Simulation summary

We ran r2SCAN on Cu2AuZn [Pmm2] and found that its zz component of the Au electric-field-gradient tensor in its principal axis system is 11.6 ×10²¹ V/m², its gold electric field gradient (EFG) asymmetry parameter is 0.51, its magnitude of the Au quadrupole coupling constant is 154 MHz and its highest-frequency Au NQR line is 80.2 MHz.
We ran HSE06+SOC on n-type carriers in Bi4Ta2O11 [P-1] and found that its maximum power factor per unit relaxation time (PF/τ) at 600 K is 11 ×10¹⁰ W/(m K² s) and its maximum power factor per unit relaxation time (PF/τ) at 900 K is 12 ×10¹⁰ W/(m K² s).
When VNiSi [Pnma] is calculated with r2SCAN+SOC, the magnetic anisotropy energy density is 0.030 MJ/m³ and the magnetocrystalline anisotropy (MCA) is 0.0068 meV per magnetic atom.
When Y2Ag2Au [I4/mmm] is calculated with r2SCAN, the magnitude of the Au quadrupole coupling constant is 94.2 MHz and the highest-frequency Au NQR line is 47.1 MHz.
When CrPaOsO6 [P-31c] is calculated with r2SCAN+U, the zz component of the Os electric-field-gradient tensor in its principal axis system is 29.4 ×10²¹ V/m² and the osmium electric field gradient (EFG) asymmetry parameter is 0.66.
We ran r2SCAN on Y2CoZn16 [R3m] and found that its Bader volume averaged over Y sites is 16.3 Å³, its Bader volume averaged over Co sites is 14.5 Å³ and its Bader volume averaged over Zn sites is 15.2 Å³.
We ran r2SCAN on BaCu2V2O8 [P-1] and found that its Neel temperature is 40 K and its lowest spin-wave speed c_min is 1.0 km s⁻¹.
When As on Sn's site in chalcopyrite BeSnAs2 [I-42d] is calculated with HSE06, the donor level (+/0) above E_v is 0.64 eV, the donor level (+/0) below E_c is 0.69 eV, the acceptor level (0/-) above E_v is 0.97 eV and the acceptor level (0/-) below E_c is 0.37 eV.
When N substituting for O in Sr3SbBO3 [P63/mmc] (optimal growth conditions for forming the defect) is calculated with r2SCAN with HSE06 band edges (remark: further charges may be stable), the defect formation energy at mid-gap is 0.77 eV.
We ran r2SCAN+rVV10 on Fe (110)/TiO2 (110) (rutile structure) (remark: this method failed a lab check: a work of adhesion's change between two substrates) and found that its interfacial cleavage energy is 1.73 J m-2, its work of adhesion (capped at twice the metal surface energy) is 1.73 J m-2 and its Young's contact angle is 113 degrees.
We ran r2SCAN+rVV10 on Y7AuSe5 [Cmcm] and found that its zz component of the Au electric-field-gradient tensor in its principal axis system is -17.4 ×10²¹ V/m², its gold electric field gradient (EFG) asymmetry parameter is 0.69, its magnitude of the Au quadrupole coupling constant is 230 MHz and its highest-frequency Au NQR line is 124 MHz.
When CrIr2 [Pnma] is calculated with r2SCAN, the chromium electric field gradient (EFG) asymmetry parameter is 0.14.
We ran r2SCAN on Ca2IrCu [P4/mmm] and found that its zz component of the Ir electric-field-gradient tensor in its principal axis system is 13.4 ×10²¹ V/m² and its iridium electric field gradient (EFG) asymmetry parameter is 0.00.
When Ti2PtIn [P4/mmm] is calculated with r2SCAN, the zz component of the Pt electric-field-gradient tensor in its principal axis system is -25.4 ×10²¹ V/m² and the platinum electric field gradient (EFG) asymmetry parameter is 0.00.
We ran r2SCAN on the 197Au Mössbauer parameters of ZrAuZn [Immm] and found that its Mössbauer quadrupole splitting of gold is 2.87 mm/s, its zz component of the Au electric-field-gradient tensor in its principal axis system is 27.1 ×10²¹ V/m² and its gold electric field gradient (EFG) asymmetry parameter is 0.01.
We ran r2SCAN on BaPtH4 [Immm] (at 300 kelvin) and found that its four-phonon percentage of the total scattering rate of heat-carrying phonons is 12 and its tunnelling contribution as a percentage of thermal conductivity is 2.